Within r2SCAN shifted to the HSE06 gap, UHo2N4 (Pbam, No. 55) (remark: 4f levels left out) is found to have a calculated offset of the absorption onset above the band gap of 0.50 eV, an E_onset (direct absorption, α = 10/μm) of 2.96 eV, an α at 589 nm (direct transitions only) of 0.00 per μm and an ideal solar cell efficiency for a 0.5 μm thick absorber with direct absorption only of 5.5 %.